First-principles data

MgHg2Cl6 (magnesium mercury chloride) (C2/m, no. 12) | r2SCAN+D3(BJ) | atomic volume 25 Å^3/atom
Pb2Se3S (Fmm2, no. 42) | HSE06 | atomic volume 26 Å^3/atom
ScCu4Al (F-43m) | rev-vdW-DF2 | atomic volume 14 Å^3/atom
intermetallic RuAl5 (P4/mmm, no. 123) | PBEsol | atomic volume 15 Å^3/atom